{"formula": "CuIr₂Fe", "sg": "C2/m", "xc": "r2SCAN", "nearest-neighbour bond length d(Ir–Cu) [Å]": 2.59, "nearest-neighbour bond length d(Fe–Ir) [Å]": 2.60}
{"formula": "Ti₅ScC₆", "sg": "C2/m", "xc": "r2SCAN", "nearest-neighbour bond length d(Ti–C) [Å]": 2.13, "nearest-neighbour bond length d(Sc–C) [Å]": 2.25}
{"formula": "HoNa₃Br₆", "sg": "R3", "xc": "r2SCAN+rVV10", "nearest-neighbour bond length d(Ho–Br) [Å]": 2.77, "nearest-neighbour bond length d(Na–Br) [Å]": 2.88}
{"formula": "ZrNp₂Na₃S₆", "sg": "C2/m", "xc": "r2SCAN", "nearest-neighbour bond length d(Zr–S) [Å]": 2.62, "nearest-neighbour bond length d(Np–S) [Å]": 2.79, "nearest-neighbour bond length d(Na–S) [Å]": 2.85}
{"formula": "AgBS4O14", "sg": "P21/c", "xc": "r2SCAN", "nearest-neighbour bond length d(S–O) [Å]": 1.41, "nearest-neighbour bond length d(B–O) [Å]": 1.46, "nearest-neighbour bond length d(Ag–O) [Å]": 2.43}
{"formula": "GaAuBa₃", "sg": "Fmmm", "xc": "r2SCAN", "nearest-neighbour Ga–Ga distance [Å]": 2.55, "nearest-neighbour bond length d(Ba–Au) [Å]": 3.29, "nearest-neighbour Ba–Ba distance [Å]": 3.52}
{"formula": "AgMgSr₄", "sg": "P2₁/m", "xc": "r2SCAN", "nearest-neighbour bond length d(Sr–Ag) [Å]": 3.25, "nearest-neighbour bond length d(Sr–Mg) [Å]": 3.49}
{"formula": "Ca2Ni3Ge2", "sg": "Pmma", "xc": "r2SCAN", "nearest-neighbour bond length d(Ni–Ge) [Å]": 2.32, "nearest-neighbour bond length d(Ca–Ni) [Å]": 2.75, "nearest-neighbour bond length d(Ca–Ge) [Å]": 3.04}